According to MACE-MPA-0 (machine-learned potential), cubic Ni8N (space group Fm-3m, #225) has an incompressibility of 222 GPa. At the DFT (PBEsol) level, orthorhombic AlIn3O4 (space group Amm2, #38) shows an incompressibility of 96 GPa. According to DFT (PBEsol), Sc8Hf2Zr (space group P-1) (remark: doubtful: it relaxed to a cell whose proportions differ from the given one's by over 8%) has an incompressibility of 66 GPa. According to MACE-MPA-0 (machine-learned potential), hexagonal BaMn3As3 (space group P6_3/m, #176) has an incompressibility of 54 GPa.